Compound & Space group & Method & Remark & E_form [eV atom⁻¹] \\
\hline
MoRu & P-3m1 & SevenNet-l3i5 (machine-learned potential) & - & 0.24 \\
hexagonal silver silicide (AgSi3) & P63/mmc & LDA & doubtful: it includes the strain energy of another functional's geometry & 0.48 \\
monoclinic GaInAsSb & Cm & vdW-DF-C09 & - & -0.13 \\
monoclinic Nb-W compound Nb3W4 & Cm & PET-OMat-S (machine-learned potential) & - & -0.03 \\